Calculated properties

revPBE run on NaFeAs, film with its surfaces parallel to the (100) planes, about 8 Å thick (on the ordered crystal's own axes) finished: work function = 3.08 eV